Calculated properties

* first transition state in the aqueous cleavage of the Si-As bond of SiH2(OH)-AsH2 (a cluster model of arsenic-doped silicon) by NH2O⁻, 3 further explicit waters, etchant at 1 mol/L, associative path; at this point: Si-O forms: B3LYP-D4/C-PCM Si-As distance (bond to the leaving group) 2.383 Å, magnitude of the imaginary frequency 100 cm-1, Si-O distance (forming bond) 2.429 Å, angle between the forming bond and the bond to the leaving group 78 degrees
* amorphous In-Ga-Zn-O (In:Ga:Zn = 5:1:6), O atom (bonded to 2 In, 1 Ga and 1 Zn; 3.32 Å from the defect) at an O vacancy holding two H (charge +2; as one H on metal and a hydroxyl; the missing O was bonded to 2 In and 1 Ga; nearest metals Ga at 1.8 Å, In at 2.3 Å, In at 2.4 Å, Zn at 3.4 Å and Zn at 3.7 Å): HSE06 on r²SCAN geometries (remark: such values missed their lab check; a learned potential made the glass; the sign means little, as η is near 1) quadrupole coupling C_Q of ¹⁷O -3.08 MHz
* fluorinated anatase TiO2(001), with 4.7 terminal F per nm², recoil ejection of O from the surface, kick along the outward normal to the O atom, which has 3 O-Ti bonds to the surface and lies 1.90 Å below the highest atom, 1.28 nm² cell at 0 K: r²SCAN molecular dynamics (remark: not checked against measurements; from the kinematics of one elastic head-on hit from behind, so not a sputtering threshold) minimum He ion energy to give the threshold recoil 20.7 eV, minimum Ne ion energy to give the threshold recoil 13.4 eV, minimum Ar ion energy to give the threshold recoil 16.2 eV, minimum Kr ion energy to give the threshold recoil 24.6 eV, minimum Xe ion energy to give the threshold recoil 34.2 eV, minimum electron energy to give the threshold recoil 88.9 keV
* near-interface Si dangling bond backed by three Si, SiO2 on Si(001), model 3, 0.8 Å into the Si from interface 2, total charge 0, reaction: Si• + H2O → Si-OH + H: HISS (remark: one path at one site in one model; the bonds that change differ from those named; the released atom ends up bonded, not free; the products have a lower arrangement; not checked against measurements) reverse barrier 1.07 eV
* indium zinc oxide (amorphous, 2 In per 1 Zn), In atom (bonded to 5 O; 3.73 Å from the defect) at an O vacancy holding one H (charge -1; as H on metal; the missing O was bonded to 3 In; nearest metals In at 1.8 Å, In at 2.1 Å, In at 2.7 Å, In at 3.5 Å and In at 3.6 Å): HSE06 on r²SCAN geometries (remark: such values missed their lab check, which had only other elements; a learned potential made the glass; it may ionize in a larger cell; metals trap two of the electrons, and in HSE06 such forms are almost never as stable as charge +1) quadrupole coupling C_Q of ¹¹⁵In -206 MHz
* reaction AlH(iPr-amd)* → Al(iPr-amd)* + H* on Co(0001), iPr-amd: N,N'-diisopropylacetamidinate: harmonic transition-state theory on rev-vdW-DF2 (remark: this method missed its lab check on barriers) log10 of the forward rate constant in s⁻¹ (200 °C) 10.4, log10 of the forward rate constant in s⁻¹ (300 °C) 10.8, log10 of the forward rate constant in s⁻¹ (400 °C) 11.1
* m-ZrO2, Nb-vacancy pair (Nb_Zr–Va_O), charge -2, spin 1/2, on the O site with 4 Zr at a mean 2.21 Å, about C1 symmetry, nucleus: Zr with 6 O at 2.02 to 2.35 Å, 3.13 Å from the atom with the most spin: PBEsol on HSE06 geometries (remark: not checked against measurements; the sign means little, as η is near 1) quadrupole coupling eQVzz/h of ⁹¹Zr 20.9 MHz
* 4H-SiC, Sc-Ti pair (Sc_Si–Ti_Si), 4H polytype, charge 0, spin 1/2, on the quasi-cubic site of Si and the quasi-cubic site of Si, about C1 symmetry, nucleus: C with 3 Si at 1.86 to 1.88 Å and 1 Sc at 2.17 Å, with the most spin: DD-PBE0 on HSE06 geometries isotropic ¹³C hyperfine coupling a 51.6 MHz, axial ¹³C hyperfine coupling b (A∥ = a + 2b) 49.3 MHz, net spin on the atom (in its Voronoi cell) 0.516 electrons
* alpha-Al2O3, C-Cl pair (C_Al–Cl_O), charge 0, atom: O with 1 C at 1.39 Å and 2 Al at 1.88 to 2.15 Å, 1.4 Å from the defect: HSE06 ΔSCF on r²SCAN geometries (remark: such values missed their lab check) core-level O 1s binding-energy shift (relative to the perfect crystal) 1.41 eV
* fluorinated wurtzite ZnO(10-10), with 11.9 F per nm², N atom (bonded to 2 C and Si, and to Zn of the surface) of intact adsorbed SiMe2(NMe2)2, coverage 0.75 per nm²: PBEsol ΔSCF on r²SCAN+rVV10 geometries (remark: not checked against measurements; the surface is metastable, as it has a lower form; a bond of the surface opens) core-level N 1s binding-energy shift (relative to N bonded to 2 C and Si in gaseous SiMe2(NMe2)2) 1.84 eV
* Al(hfac)Cl2 adsorbed on Al/Cu-terminated θ-CuAl2(101), hfac: hexafluoroacetylacetonate: rev-vdW-DF2 (remark: this method missed its lab check on binding energies; the surface itself rearranges) harmonic free energy of adsorption at 10 Pa (200 °C) -0.22 eV, harmonic free energy of adsorption at 10 Pa (300 °C) 0.08 eV, harmonic free energy of adsorption at 10 Pa (400 °C) 0.37 eV
* bare β-Ga2O3(010), surface O atom (bonded to Ga, and to Ti of the adsorbate; 0.8 Å above the adsorbate-free surface's top heavy atom) beside the adsorbed product of the step TiCl4 → TiCl3* + Cl*, coverage 0.73 per nm²: r²SCAN on r²SCAN+rVV10 geometries (remark: the surface is metastable, as it has a lower form; the product may have lower forms) Bader charge of O (ground state) -1.09 e, Bader charge of O (with the core hole, counting its charge) -0.69 e
* MeNH2 adsorbed on bare monoclinic HfO2(-111), coverage 0.76 per nm², intact: r²SCAN+rVV10 shortest bond from adsorbate N to surface Hf 2.34 Å, shortest hydrogen bond (N-H···O, from the adsorbate's H to the acceptor) 1.96 Å, largest change in N-H bond length on adsorption 0.022 Å, largest change in C-N bond length on adsorption 0.013 Å, largest change in C-H bond length on adsorption -0.008 Å
* ZrSi2 [Cmcm], Ca-on-Si substitution, lowest of the nonequivalent sites, elemental-reference or zero-vacancy-energy bounds for the rich limits, equilibrium with other compounds disregarded: RPBE on r²SCAN geometries (remark: not checked against measurements) solution energy (Zr-rich, Ca from bulk Ca) 1.36 eV, solution energy (Si-rich, Ca from bulk Ca) 2.19 eV
* ordered In0.25Al0.75As [P-43m], Ge-on-In substitution, alloy with ordered site occupancies: DFT-HSE06 (remark: a lower state may be missing; a charge may not be stable; a further charge may be stable; this method missed its lab check) lowest stable charge -1 e
* hydrolysis of the Si–Cl bond in Si(SiH3)3–Cl (a cluster model of halogen-etched silicon) in aqueous solution, microsolvated with 1 extra H2O, in neat H2O, adduct-free direct route: PBE0-D3(BJ)/SMD//B3LYP-D4 (remark: this method missed its lab check; the change with temperature is unreliable; rough, as its top isn't a saddle; a lower path may exist) log10 of the Eyring rate per bond in s⁻¹ (80 °C, in pure water) -1.3, log10 of the Eyring rate per bond in s⁻¹ (160 °C, in pure water) 0.0